Computed values

r²SCAN+rVV10 predicts that the reaction Hf* + 4 F* + 3 CF3COOH(g) → Hf vacancy + HfF(CF3COO)3(g) + 3 HF(g) at a top Hf atom (originally bonded to 6 F) on HfF4 (100) (lateral cell area of 1.52 nm²) (remark: this method missed its lab check on which materials etch) has an overall energy of reaction per atom etched of 4.09 eV.
ωB97M-V//r²SCAN+rVV10 predicts that the etch reaction GaF3(s) + 3 HCOOH(g) → Ga(HCOO)3(g) + 3 HF(g) of GaF3 bulk phase (space group R-3c) (remark: only r2SCAN+rVV10 has a lab check's verdict) has an overall energy of reaction per atom etched of 2.10 eV.
r²SCAN+rVV10 predicts that the etch reaction MgF2(s) + 2 pyridine(g) → MgF2(py)2(g) (py = pyridine) of MgF2 bulk phase (space group P42/mnm) has an overall energy of reaction per atom etched of 1.73 eV.
HSE06-D3(BJ)//r²SCAN+rVV10 gives the reaction Ni* + 2 Cl* + Htfac(g) → Ni vacancy + NiCl(tfac)(g) + HCl(g) (tfac = trifluoroacetylacetonate) at a top Ni atom (originally bonded to 5 Cl) on NiCl2 (10-14) (lateral cell area of 1.44 nm²) (remark: r2SCAN+rVV10 missed its lab check on which materials etch) an overall energy of reaction per atom etched of 3.08 eV.
r²SCAN+rVV10 predicts that the reaction Hf* + 4 F* + SiI4(g) → Hf vacancy + HfF3I(g) + SiFI3(g) at a top Hf atom (originally bonded to 5 F and 1 O) on amorphous HfO2 with 6.7×10¹⁴ F atoms/cm² (lateral cell area of 1.19 nm²) (remark: this method missed its lab check on which materials etch; one patch of a glass that a learned potential made; the surface is metastable, as it has a lower form) has an overall energy of reaction per atom etched of 4.05 eV.
RPBE//r²SCAN+rVV10 predicts that the reaction Rh* + 3 Hhfac(g) → Rh(hfac)3(g) + 1.5 H2(g) at the added Rh atom (originally bonded to 3 Rh) on Rh(111) (one adatom) (lateral cell area of 1.55 nm²) (remark: not checked against measurements; its electronic state is in doubt; r2SCAN+rVV10's magnetism here may be an artefact) has an overall energy of reaction per atom etched of -0.24 eV.
rev-vdW-DF2//r²SCAN+rVV10 predicts that the etch reaction HfF4(s) + CH3COOH(g) → HfF3(CH3COO)(g) + HF(g) of HfF4 bulk phase (space group C2/c) (remark: only r2SCAN+rVV10 has a lab check's verdict) has an overall energy of reaction per atom etched of 2.11 eV.
rev-vdW-DF2//r²SCAN+rVV10 predicts that the etch reaction Ru(s) + 3 Hhfac(g) → Ru(hfac)3(g) + 1.5 H2(g) of bulk Ru crystal (space group P63/mmc) (remark: only r2SCAN+rVV10 has a lab check's verdict) has an overall energy of reaction per atom etched of 0.72 eV.
rev-vdW-DF2//r²SCAN+rVV10 predicts that the reaction Mg* + 2 Cl* + CH4(g) → Mg vacancy + MgCl(CH3)(g) + HCl(g) at a top Mg atom (originally bonded to 5 Cl) on MgCl2 (10-14) (lateral cell area of 1.56 nm²) (remark: r2SCAN+rVV10 missed its lab check on which materials etch) has an overall energy of reaction per atom etched of 5.16 eV.
ωB97M-V//r²SCAN+rVV10 gives the reaction In* + 3 F* + 3 SiCl4(g) → In vacancy + InCl3(g) + 3 SiFCl3(g) at a top In atom (originally bonded to 3 O and 3 F) on fluorinated (111) surface of cubic bixbyite In2O3, 3.4 F atoms/nm² (lateral cell area of 1.78 nm²) (remark: r2SCAN+rVV10 missed its lab check on which materials etch) an overall energy of reaction per atom etched of 3.19 eV.
r²SCAN+rVV10 predicts that the etch reaction InF3(s) + 3 Hhfac(g) → In(hfac)3(g) + 3 HF(g) of InF3 bulk phase (space group R-3c) has an overall energy of reaction per atom etched of 1.62 eV.
rev-vdW-DF2//r²SCAN+rVV10 predicts that the reaction Al* + 3 F* + 2 HNMe2(g) → Al vacancy + AlF(NMe2)2(g) + 2 HF(g) at a top Al atom (originally bonded to 4 F and 2 O) on amorphous-phase AlOF (after surface restructuring, in a cell of 1.39 nm²) (remark: r2SCAN+rVV10 missed its lab check on which materials etch; one site of one small amorphous model) has an overall energy of reaction per atom etched of 6.58 eV.